Computed values

Formula, Symmetry, Theory, Bulk modulus [GPa]
V6MoFe, Pm-3, MACE-MPA-0 (machine-learned potential), 154